DFT results

C on O's site next to La on Hf's site in monoclinic HfO2 in P21/c (on the O site with 3 Hf neighbours at a mean 2.08 Å, net spin 2 μB at charge +1 and 1 μB at charge 0, in a metastable form at charge 0) was studied in DD-r2SCAN (remark: it has rearranged away from the named sites; one charge is never the lowest (negative U); the host also self-traps holes; such values missed their lab check), where its vertical emission energy for radiative hole capture at charge state 0 equals 2.28 eV and its E_abs for hole photoemission to the valence band from q = +1 (vertical) equals 4.68 eV.
Substitutional aluminum on the carbon site (AlC) in 4H-SiC in P6₃mc (C(k) site, total magnetization 1 μ_B (q = +4) and 2 μ_B (q = +3)) was studied in DFT-r2SCAN (remark: it has rearranged away from the named sites; the spin is unsure; a lower electronic state was found; one charge would lose its carrier to a band; such energies were too low in their lab check), where its vertical emission energy for recombination of a conduction band electron with the defect in charge state +4 equals 1.63 eV and its E_abs for hole photoemission to the valence band from q = +4 (vertical) equals 0.98 eV.